r²SCAN+rVV10 gives S2 Se2 Si1 Sr2 (P2₁/m, #11) an electron effective mass m* of 0.85 m_0.
r²SCAN+rVV10 gives Cl8 K2 Zn3 (C2/m, #12) an electron effective mass m* of 0.48 m_0.
r²SCAN+U predicts that Cl1 Co1 O3 Sr2 (P2₁/m, #11) has an electron effective mass m* of 8.50 m_0.
r²SCAN+rVV10 gives C14H15NO (Pc) an electron effective mass m* of 1.80 m_0.
r²SCAN gives LiTiIrSi (F-43m) an electron effective mass m* of 0.73 m_0.
r²SCAN+rVV10 predicts that Br3 F1 Pd1 Tl2 (Amm2, #38) has an electron effective mass m* of 0.73 m_0.
r²SCAN+rVV10 gives Br1 I1 K4 O1 (I4mm, #107) an electron effective mass m* of 0.40 m_0.
r²SCAN+rVV10 predicts that Cl6 O1 S8 Ti4 (C2/c, #15) has an electron effective mass m* of 6.10 m_0.
r²SCAN+rVV10 gives CsRbK2I4 (P2/m) an electron effective mass m* of 0.35 m_0.
r²SCAN+rVV10 gives Ni2 Pt1 Rb2 Se4 (Fmmm, #69) an electron effective mass m* of 1.30 m_0.
r²SCAN predicts that Zn2GeSe4 (I-4) has an electron effective mass m* of 0.19 m_0.
r²SCAN+U predicts that Er2 Mn2 O7 (Fd3̄m, #227) has an electron effective mass m* of 1.00 m_0.
r²SCAN+U+rVV10 gives Ca1 Cs2 Fe1 I6 (C2/m, #12) an electron effective mass m* of 36.00 m_0.
r²SCAN+rVV10 gives NaYSnCl6 (P-31c) an electron effective mass m* of 1.30 m_0.
r²SCAN+rVV10 gives Ba5 O1 S4 (I4, #79) an electron effective mass m* of 0.54 m_0.
r²SCAN+rVV10 predicts that CsAsH (C2/m) has an electron effective mass m* of 0.74 m_0.
r²SCAN gives Ga2AlCrSe6 (C2/c) an electron effective mass m* of 1.90 m_0.
r²SCAN+U gives Co2 Ir1 O9 Sr3 (C2, #5) an electron effective mass m* of 1.50 m_0.
r²SCAN predicts that Al1 Hf1 Ir1 Mg1 (F4̄3m, #216) has an electron effective mass m* of 1.30 m_0.
r²SCAN gives Np1 O6 Pb2 Tl2 (C2/m, #12) an electron effective mass m* of 1.20 m_0.
r²SCAN predicts that beryllium diphosphide (P4₁2₁2, #92) has an electron effective mass m* of 0.93 m_0.
r²SCAN gives BaZnSbH (P3m1) an electron effective mass m* of 0.18 m_0.
r²SCAN+rVV10 gives CH4FrN3 (Pnma) an electron effective mass m* of 0.70 m_0.
r²SCAN+rVV10 gives palladium tetrachloride (C2/c, #15) an electron effective mass m* of 3.40 m_0.
r²SCAN+rVV10 gives RbInGa2Br8 (P-3) an electron effective mass m* of 0.49 m_0.
r²SCAN predicts that Lu1 O9 Ta3 (P2₁/m, #11) has an electron effective mass m* of 1.30 m_0.
r²SCAN+U+rVV10 predicts that Cd1 Cl5 Co1 K1 (C2/c, #15) has an electron effective mass m* of 8.30 m_0.
r²SCAN+rVV10 gives Fr3K2AgSb2 (R-3m) an electron effective mass m* of 0.18 m_0.
r²SCAN+U predicts that Cl9 Cu1 Mn2 Rb3 (C2/m, #12) has an electron effective mass m* of 0.79 m_0.
r²SCAN predicts that magnesium niobate (P4₂/mnm, #136) has an electron effective mass m* of 1.90 m_0.
r²SCAN gives CuCmOS (P4/nmm, #129) an electron effective mass m* of 0.31 m_0.
r²SCAN+rVV10 predicts that Au1 Br2 Cl1 Rb1 (I4/mmm, #139) has an electron effective mass m* of 0.14 m_0.